Computed values

α-cristobalite SiO2(101) with 4.9 single silanols per nm², N atom (in C8H23HfN4; bonded to H, N and Hf; accepting an H bond from O) of the adsorbed product of the step O-Hf(NEtMe)3* + Me2NNH2 → O-Hf(NEtMe)2(NHNMe2)* + HNEtMe (earlier: Hf(NEtMe)4 binds at O-H and loses NEtMe as HNEtMe), coverage 0.61 per nm² by PBEsol ΔSCF on r2SCAN+rVV10 geometries (remark: not checked against measurements; the product may have lower forms) → core-level N 1s binding-energy shift (relative to N bonded to 2 H and N in gaseous Me2NNH2) -1.78 eV